{"formula": "MnGe2O6", "sg": "P4_2/mnm", "xc": "r²SCAN+U", "ΔHf [eV/atom]": -1.89}
{"formula": "Hf3NiO", "sg": "Cmcm", "xc": "DFT (r2SCAN)", "bulk modulus B0 [GPa]": 178}